[ωB97M-V/C-PCM//B3LYP-D4] reaction Si(OSiH3)F2-OSiH3 + HF + HCl (aq, Si-O cleavage, SiO2 cluster model), associative reaction path, 1 M etchant as a preformed complex, 3 added explicit waters (remark: this method missed its lab check): Gibbs free energy change from the separated reactants to the product complex at 25 °C = 33.2 kJ mol⁻¹
[LC-ωPBE-D3(BJ)/SMD//B3LYP-D4] aqueous Si(OH)3-H + OH⁻ reaction (Si-H bond broken), 3 additional explicit water molecules, 1 M etchant, associative mechanism (remark: this method missed its lab check): Gibbs free energy change from the separated reactants to the product complex at 25 °C = -89.4 kJ mol⁻¹
[ωB97M-V/C-PCM//B3LYP-D4] NH4⁺-assisted Ga–N cleavage by aqueous HF2⁻ in the Ga(OH)2(H2O)-NHGa(OH)2(H2O) model of GaN, with 3 extra waters treated explicitly, 1 mol L⁻¹ preassembled etchant, metal first coordinates the incoming group (remark: this method missed its lab check; includes the metal's uptake of water; the metal may hold too few waters; forms with a further bridge, which can be much lower, were left out): Gibbs free energy change from the separated reactants to the product complex at 25 °C = -33.6 kJ mol⁻¹
[ωB97M-V/C-PCM//B3LYP-D4] H3O⁺-promoted hydrolysis of the Si–N bond of the Si3N4 model cluster Si(NH2)2F-NHSiH3 in water, 4 additional explicit water molecules, 1 M etchant, associative mechanism (remark: this method missed its lab check): Gibbs free energy change from the separated reactants to the product complex at 25 °C = -103.7 kJ mol⁻¹
[r²SCAN-D4/SMD//B3LYP-D4] the aqueous cleavage of the Si-N bond of SiF3-N(SiH3)2 (a cluster model of silicon nitride) by H3PO4, 3 further explicit waters, etchant at 1 mol/L, associative path (remark: this method missed its lab check): Gibbs free energy change from the separated reactants to the product complex at 25 °C = -15.2 kJ mol⁻¹
[LC-ωPBE-D3(BJ)/SMD//B3LYP-D4] the aqueous cleavage of the Sn-O bond of Sn(OH)3-OSi(OH)3 (a cluster model of a silicate of Sn) by H2O2 (keeping its O-O bond), 3 further explicit waters, etchant at 1 mol/L, a path on which the metal first binds the new group (remark: this method missed its lab check; includes the metal's uptake of water; the metal may hold too few waters; forms with a further bridge, which can be much lower, were left out): Gibbs free energy change from the separated reactants to the product complex at 25 °C = -0.9 kJ mol⁻¹
[r²SCAN-D4/SMD//B3LYP-D4] hydrolytic Si–O cleavage facilitated by aqueous H2PO4⁻ in a Si(OSiH3)2(OH)-OSiH3 cluster representing SiO2, 3 additional explicit water molecules, 1 M etchant, associative mechanism (remark: this method missed its lab check): Gibbs free energy change from the separated reactants to the product complex at 25 °C = 19.4 kJ mol⁻¹
[LC-ωPBE-D3(BJ)/SMD//B3LYP-D4] the aqueous cleavage of the Ge-O bond of GeCl3-OGeH3 (a cluster model of GeO2) by H2O2 (keeping its O-O bond), 3 further explicit waters, etchant at 1 mol/L, associative path (remark: this method missed its lab check): Gibbs free energy change from the separated reactants to the product complex at 25 °C = 44.4 kJ mol⁻¹
[LC-ωPBE-D3(BJ)/SMD//B3LYP-D4] F⁻-induced Ge–O bond scission in the GeO2 model cluster Ge(OH)3-OGeH3 in water, 3 additional explicit water molecules, 1 M etchant, associative mechanism (remark: this method missed its lab check): Gibbs free energy change from the separated reactants to the product complex at 25 °C = 34.6 kJ mol⁻¹
[PBE0-D3(BJ)/SMD//B3LYP-D4] aqueous Si–N cleavage of the SiF3-NHSiH3 cluster model of SiN_x with water as the reactant and NH3 as the promoter, 3 additional explicit water molecules, 1 M etchant, associative mechanism (remark: this method missed its lab check): Gibbs free energy change from the separated reactants to the product complex at 25 °C = -60.4 kJ mol⁻¹
[r²SCAN-D4/SMD//B3LYP-D4] the aqueous cleavage of the B-O bond of B(OH)2-OSi(OH)3 (a cluster model of borosilicate glass) by HF with H3PO4, 3 further explicit waters, etchant at 1 mol/L, its parts already together, associative path (remark: this method missed its lab check): Gibbs free energy change from the separated reactants to the product complex at 25 °C = 8.7 kJ mol⁻¹
[ωB97M-V/C-PCM//B3LYP-D4] the aqueous cleavage of the Si-O bond of SiF3-OB(OH)3⁻ (a cluster model of borosilicate glass) by water, 3 further explicit waters, in pure water, associative path (remark: this method missed its lab check): Gibbs free energy change from the separated reactants to the product complex at 25 °C = -4.8 kJ mol⁻¹